Computed values

* (001)-oriented LiTlBa2Mg4W2O8(PO4)4 surface (#5): band alignment in G0W0 (on r²SCAN's bands) G₀W₀ ionisation potential (IP) 10.37 eV, E_vac − E_CBM (G0W0, most stable face) 6.22 eV